Task: estimate the DFT-HSE06 result for InCs2F5 (space group P4/mmm).
Answer: calculated energy gap 7.03 eV

Task: estimate the PBEsol0 result for BiN2F5 (space group Immm).
Answer: calculated smallest direct gap 5.377 eV

Q: What does DFT-PBEsol give for Al3Ga2BAs6 (space group Cm) (+2.4% biaxial strain in the (010) plane)?
A: The calculated smallest direct gap is 0.311 eV.

Q: What does DFT-HSE06 give for AgCo2 (space group I4/mcm) (remark: doubtful: it includes the strain energy of another functional's geometry)?
A: The ΔH_f is 0.65 eV atom⁻¹.

Q: What does BEEF-vdW give for Zn2PdMg4 (space group R-3m)?
A: The ΔH_f is -0.24 eV atom⁻¹.

Task: estimate the vdW-DF-cx result for WNbSe2Te2 (space group P3m1) (-0.5% biaxial strain in the (0001) plane).
Answer: calculated energy gap 0.00 eV

Task: estimate the HISS result for RbKMoCl4Br2 (space group C2) (+1.2% uniaxial strain along [001]).
Answer: maximum spin magnetic moment on a single atom 1.569 Bohr magnetons

Q: What does DFT-r2SCAN give for In5GaP3Sb3 (space group P3m1)?
A: The ΔH_f is -0.22 eV atom⁻¹.

Q: What does DFT-r2SCAN give for SnMg6O8 (space group Fm-3m)?
A: The ΔH_f is -2.75 eV atom⁻¹.

Q: What does TASK give for sodium carbodiimide (space group C2/m)?
A: The electron band mass is 0.66 m_e.

Q: What does DFT-HSE06 give for PtRbCsH4 (space group I-4m2) (-1% uniaxial strain along [100])?
A: The calculated smallest direct gap is 3.689 eV, the E_strained − E_unstrained is 0.086 meV atom⁻¹ and the uniaxial stress (+ tensile, − compressive) is -0.118 GPa.

Task: estimate the BEEF-vdW result for RhHf2 (space group I4/mmm).
Answer: mean atomic volume 18.9 Å³ per atom

Task: estimate the sX-LDA result for ZrSi3C4 (space group Amm2).
Answer: calculated smallest direct gap 2.188 eV and direction-averaged hole mass m_h (harmonic mean) 1.192 m_e

Task: estimate the DFT-HSE06 result for Gd2S3-type yttrium sesquioxide (-3% uniaxial strain along [010], other dimensions held).
Answer: mean NN distance 2.235 angstrom, shortest O–X distance (X in the first shell) 2.190 angstrom and longest O–X distance (X = first-shell neighbor) 2.700 angstrom

Q: What does SevenNet-l3i5 (machine-learned potential) give for CaPd3Si2 (space group P6/mmm)?
A: The K_0 is 123 GPa.

Q: What does MACE-MPA-0 (machine-learned potential) give for AgK4RbAs2 (space group R-3m)?
A: The wavenumber of the lowest-lying optical phonon at the Brillouin zone centre (negative if imaginary) is 43.67 1/cm.